DFT results

According to DFT-HSE06, a sheet of GeTe has a valence band maximum below the vacuum level of 4.41 eV.

At the DFT-r2SCAN level, MgTe3 (P-421m) shows an average electron effective mass of 0.19 m0.